perovskite strontium hafnium sulfide(100) slab, 3.5 Å film
functional: vdW-DF3-opt1
conduction band minimum below the vacuum level: 4.83 eV

In4AlP4Sb [Cm], neutral In vacancy (site 2 of 4), 30-atom cell, from the pure elements
functional: PET-OMat-S (machine-learned potential)
ΔEf: 3.44 eV

Sc2HfN3 [P-3m1], neutral C interstitial, 24-atom cell
functional: r²SCAN
displacement d_max of the most displaced host atom: 0.639 angstrom

silver antimony sulfide [#62]
functional: HSE
ΔHf: -0.24 eV/atom
experimental value: AgSbS2 (phase not stated): formation enthalpy -103 kJ/mol (298 K, EMF)

β-bismuth tantalate
functional: DFT-LDA
remark: doubtful: it includes the strain energy of another functional's geometry
ΔHf: -2.60 eV/atom

BaCuSn [#187], neutral copper antisite on the tin site, 24-atom cell
functional: BEEF-vdW
density of states within about 0.4 eV of the Fermi energy: 0.612 states/eV per atom

ZrRuCo2B [P4/mmm], neutral Ru-on-Co antisite, 30-atom cell
functional: BEEF-vdW
density of states within about 0.4 eV of the Fermi energy: 0.490 states/eV per atom
spin polarization around the Fermi energy: -26.28 %
net spin magnetic moment per cell: 6.097 μ_B
highest spin magnetic moment among all atomic sites: 0.642 μ_B

Mg2Pd3Sn [P-3m1], (10-10) surface, 11.7 Å film
functional: r²SCAN
WF: 3.67 eV

Pt4S2Se3Te3 [#6]
functional: GGA-PBEsol
lattice parameter a: 4.939 angstrom
cell length b: 3.833 angstrom
c lattice constant: 13.23 angstrom

VPt2S3Se3 [Cm], sheet, 2 layers
functional: r²SCAN+D3(BJ)
cleavage energy Ecl: 0.46 J m⁻²

Pb4S3Te [Cm], Sb substituting for Pb (site 2 of 3), 5% Sb
functional: r²SCAN+rVV10
lattice parameter a: 8.711 angstrom
cell length b: 8.692 angstrom
c lattice constant: 7.571 angstrom
mean dopant–neighbour distance over the 6 closest atoms: 2.993 angstrom
change in average atomic volume: -0.296 %

AuCu5Sn6(11-20) slab [#148], 3.6 Å film
functional: MACE-MPA-0 (machine-learned potential)
γ_surf: 0.51 J m⁻²